First-principles data

Compound, System, Method, Remark, "Vacancy-assisted diffusion activation energy measured from the Ir self-diffusion value (difference of migration barriers, less the binding to the vacancy) [eV]"
Ru substituted at the Ir position in non-crystalline Ir45Ta55, site-averaged, PBEsol on r2SCAN geometries, the same calculation in r2SCAN missed its lab check; a learned potential made the glass; only 2 sites gave a value; sites were chosen for an easy hop of the host's atom, -0.06